Within AM05, an I_Mg[0] center in Li2MgI4 (space group Cmmm, orthorhombic) (42-atom supercell) is found to have a net spin magnetisation per cell of 3.001 μ_B and a largest on-site spin moment of 0.853 μ_B. Within HSE06+D3(BJ), a Va_Se[0] center (site 3 of 3) in W3VS5Se3 (space group P3m1, trigonal) (36-atom supercell) is found to have a net spin magnetisation per cell of 3.001 μ_B and a largest on-site spin moment of 1.121 μ_B. Within r2SCAN+D3(BJ)-ATM, a La_Sr center in cubic perovskite strontium metasilicate (on 1 of 8 sublattice sites) (remark: doubtful) is found to have a net spin magnetisation per cell of 0.407 μ_B and a largest on-site spin moment of 0.025 μ_B. A Ta_W center in Mg3WN4 (space group Pmn21, orthorhombic) (on 1 of 4 sublattice sites) was studied in DFT-PBEsol, where its net spin magnetisation per cell equals 0.989 μ_B and its largest on-site spin moment equals 0.138 μ_B.